Compound & Case & Method & Remark & Result \\
\hline
4H-SiC & nitrogen–nitrogen defect pair (N_C–N_i), 4H polytype, charge +1, spin 1/2, on the quasi-cubic site of C, about Cs symmetry, nucleus: Si with 4 C at 1.80 to 1.88 Å, 1.8 Å from the atom with the most spin, mean of 2 alike & DFT-HSE06 & - & net unpaired spin inside the atomic Voronoi polyhedron 0.008 electrons; Ns↑ − Ns↓ in the atom's PAW sphere -0.004 electrons; spin-up minus spin-down p occupation in the atom's PAW sphere -0.011 electrons; d-orbital spin population in the atom's PAW sphere 0.012 electrons \\
c-Si & carbon–oxygen defect pair (C_i–O_i), charge +1, spin 1/2, about Cs symmetry, nucleus: Si with 4 Si at 2.33 to 2.36 Å, 5.15 Å from the atom with the most spin, mean of 2 alike & DFT-HSE06 & sensitive to the k-mesh & net unpaired spin inside the atomic Voronoi polyhedron 0.016 electrons; Ns↑ − Ns↓ in the atom's PAW sphere 0.001 electrons; spin-up minus spin-down p occupation in the atom's PAW sphere 0.006 electrons \\